{"formula": "hydroxylated (101) face of α-cristobalite SiO2 with 4.9 OH nm⁻² present as single silanols", "case": "band of the bend of OH bonded to Si (mixed with the Si-O stretch of OH bonded to Si; 2 modes per cell) at the reacting site before the step O-HfCl3* + NH3 → O-HfCl2(NH2)* + HCl (earlier: HfCl4 binds at O-H and loses Cl as HCl), supercell cross-section 1.6 nm²", "xc": "DFT (PBEsol)", "remark": "not checked against measurements", "infrared intensity (per cell, field normal to the surface) [km/mol]": 86}
{"formula": "otherwise H-saturated Si(110) surface", "case": "band of the rock of SiH3 bonded to Si (mixed with the motion of the slab's own bonds; 2 modes per cell) at the reacting site after the step SiH4(g) → SiH3* + H* (at two bonded surface atoms (bare Si and bare Si)), supercell cross-section 1.3 nm²", "xc": "DFT (PBEsol)", "remark": "not checked against measurements; the product may have lower forms; rough, from few k-points", "infrared intensity (per cell, summed over both in-plane directions) [km/mol]": 2.8}